DFT results

monoclinic Cs2SiTeS2 (C2/m) by r2SCAN+rVV10 => average volume of cesium atoms by Bader partitioning 40.9 Å^3, average volume of silicon atoms by Bader partitioning 8.6 Å^3, average volume of tellurium atoms by Bader partitioning 55.7 Å^3, average volume of sulfur atoms by Bader partitioning 38.6 Å^3
cubic InBiBa2O6 (Pn-3) by r2SCAN => enthalpy of formation -2.14 eV/atom